## wurtzite Ga$_{0.75}$Sc$_{0.25}$N containing 4.17 at.% lutetium relative to total cations, zero stress, single Ga$_{34}$Sc$_{12}$Lu$_{2}$N$_{48}$ SQS, lowest-energy unconstrained switching path found, 48 f.u. reversed
r2SCAN+rVV10 results
volume per cation site (at the transition state): 24.84 Å³
c/a ratio (at the transition state): 1.583
computed band gap (at the transition state): 2.45 eV

## the gas-phase ion-pair formation e⁻ + LaHEt2 → LaEt2⁺ + H⁻ + e⁻
ωB97M-V//ωB97X-D3(BJ) results
remark: not checked against measurements
thermochemical threshold energy at 0 K: 6.90 eV

## reaction Co(CO)3(NO)* → Co(CO)3* + NO* on Co/Si-terminated CoSi(100) precovered with 6.8 Cl per nm², slab cell with a surface area of 1.17 nm²
optB88-vdW//rev-vdW-DF2 results
remark: the same calculation in rev-vdW-DF2 missed its lab check on clean surfaces' barriers; the surface itself rearranges; the layer rearranges into a higher form than its reference, and a lower one may exist; the clean surface's value is doubtful
energy of the transition state less that on the clean surface, both relative to the gas: 1.95 eV

## amorphous phase of InGaZnO$_{4}$ (3 K/ps quench), Ga atom (bonded to 4 O; 2.73 Å from the defect) at an O vacancy (charge +2; the missing O was bonded to 1 In and 2 Ga; nearest metals Ga at 2.4 Å, Zn at 2.7 Å, Ga at 2.7 Å, In at 2.8 Å and Zn at 2.8 Å)
LAK on r2SCAN geometries results
remark: such values missed their lab check; a learned potential made the glass
quadrupole coupling C_Q of ⁷¹Ga: 18.9 MHz

## cleavage of the Ta(O)H–O bond in gas-phase TaO$_{2}$H
PBE0-D3(BJ)//ωB97X-D3(BJ) results
remark: not checked against measurements; a ground state's spin is unsure
bond dissociation energy at 0 K: 7.03 eV

## amorphous SiO$_{2}$ with 4.1×10¹⁴ OH/cm², reaction O-H* + MoO2Cl2 → O-MoO2Cl* + HCl at a full inhibitor layer of hexamethyldisilazane (bound by SiMe3(NHSiMe3) + H* → SiC3H9* + SiC3H11N; 2.8 per nm²), less one molecule per cell,, in-plane cell area 1.45 nm²
ωB97M-V//r2SCAN+rVV10 results
remark: not checked against measurements; one patch of a glass that a learned potential made; the slab has a lower form
transition-state energy (relative to the separated reactants): 0.31 eV
activation barrier (from the adsorbed state): 0.87 eV
reaction energy (from the separated reactants to the adsorbed products): -0.31 eV
reaction energy (from the separated reactants to the separated products): 0.08 eV

## 4H-silicon carbide, boron replacing silicon (BSi), ground-state configuration in each charge state
HSE06 results
remark: not checked against measurements
transition level above valence band (0/-1): 0.32 eV
pressure coefficient of the transition level's height above the valence band (0/-1): -12 meV/GPa
pressure coefficient of the transition level's depth below the conduction band (0/-1): 15 meV/GPa
experiment: SiC (4H, P63mc): defect level above the valence band 0.35 eV (for B, acceptor, Si site)

## substrate-free ZrO$_{2}$ film with a thickness of 8 cation layers, cut parallel to the (011) plane of the polar Pca21 crystal, polar c axis, coverage of 3 NH$_{3}$ per 38 Å² on each face
r2SCAN+rVV10 results
remark: not checked against measurements; includes the effect of the field from its faces' net charge; it may have no barrier to the lower form; rough, as the bare film leaves this phase; only metastable
energy change from the bare film (per NH3 taken up, negative if favorable): -0.804 eV

## amorphous HfO$_{2}$ with 6.7×10¹⁴ OH/cm², H2O adsorbed on a full inhibitor layer of CF3COOH (bound by CF3COOH + OH* → C2O2F3* + H2O; 4.2 per nm²), in-plane cell area 1.19 nm²
rev-vdW-DF2//r2SCAN+rVV10 results
remark: r2SCAN+rVV10 missed its lab check on layers' densities and losses; one patch of a glass that a learned potential made
molecular adsorption energy (negative if bound): -1.10 eV

## native oxide of tungsten, modeled as amorphous WO$_{3}$ with 4.1 OH per nm², reaction O-H* + Hf(MeCp)2Me2 → O-Hf(MeCp)2Me* + CH4 (Hf(MeCp)2Me2 = dimethylbis(methylcyclopentadienyl)hafnium), in-plane cell area 1.46 nm²
rev-vdW-DF2//r2SCAN+rVV10 results
remark: r2SCAN+rVV10 missed its lab check on barriers; one patch of a glass that a learned potential made
activation barrier (from the adsorbed state): 0.26 eV
transition-state energy (relative to the separated reactants): -0.61 eV

## adsorbate-free Cu(111), surface Cu atom (bonded to 9 Cu, and to Cl of the adsorbate; level with the adsorbate-free surface's top heavy atom; one of 3 alike) beside reacted ClF (split into F (on Cu) and Cl (on Cu)), coverage 1.14 × 10¹⁴ cm⁻²
r2SCAN ΔSCF on r2SCAN+rVV10 geometries results
remark: its lab check passed, but had no case like this; other products may be lower
core-level Cu 2p3/2 binding energy (from the Fermi level, calibrated to one measured line): 932.58 eV
core-level Cu 2p3/2 binding-energy shift (relative to the substrate's own line): -0.22 eV
initial-state part of the Cu 2p3/2 shift (relative to the substrate's own line): -0.32 eV
final-state (screening) part of the Cu 2p3/2 shift (relative to the substrate's own line): 0.10 eV

## dissociation of SiH$_{3}$N(C(CH$_{3}$)(NCH$_{3}$))(CH$_{3}$)* into Me-amd* and SiH$_{3}$* on Si-terminated NiSi$_{2}$(111), Me-amd: N,N'-dimethylacetamidinate
harmonic transition-state theory on optB88-vdW//rev-vdW-DF2 results
remark: the same calculation in rev-vdW-DF2 missed its lab check on barriers; it probably has a faster way to split
log10 of the forward rate constant in s⁻¹ (200 °C): 8.1
log10 of the forward rate constant in s⁻¹ (300 °C): 8.8
log10 of the forward rate constant in s⁻¹ (400 °C): 9.3
log10 of the backward rate constant in s⁻¹ (300 °C, per site at unit coverages): 1.5
log10 of the reaction probability per collision from the gas (300 °C): -0.6

## gaseous SnCl(NH2)⁻, doublet, anion of: amidochlorotin
ωB97X-D3(BJ) results
Hirshfeld charge on the Sn atom: -0.18 e
Hirshfeld charge on the Cl atom: -0.48 e
Hirshfeld charge on the amido ligand: -0.34 e
Hirshfeld spin population on the Sn atom: 0.90
Hirshfeld spin population on the Cl atom: 0.05
Hirshfeld spin population on the amido ligand: 0.05

## Al2O3 on Al0.25Ga0.75N(0001), O atom (bonded to 3 Ga at 1.92 to 2.23 Å and 1 Al at 1.94 Å; 0.1 Å from the defect's centre; 1.4 Å into the Al0.25Ga0.75N from the interface at the Ga face (0001) of Al0.25Ga0.75N) at an N vacancy (charge +3; 1.5 Å into the Al0.25Ga0.75N from the interface at the Ga face (0001) of Al0.25Ga0.75N) in a stack
HSE06 results
remark: one small model of the interface; the glass has partly ordered; includes a wider rearrangement of the stack; atoms move off their sites
intrinsic-atomic-orbital (IAO) charge of O (ground state): -0.73 e

## formation of cyclo[C(CH$_{2}$CH$_{3}$)CH$_{2}$CH$_{2}$CH$_{2}$CH]* and H* from cyclo[C(CH$_{2}$CH$_{3}$)CH$_{2}$CH$_{2}$CH$_{2}$CH$_{2}$]* on the Co(0001) facet
rev-vdW-DF2 results
remark: this method missed its lab check
activation barrier from the adsorbed reactant: 0.21 eV

## gas-phase fragmentation of Cu(CO) into atomic copper and CO
CCSD(T)//ωB97X-D3(BJ) results
remark: not checked against measurements
bond dissociation energy at 0 K: 0.43 eV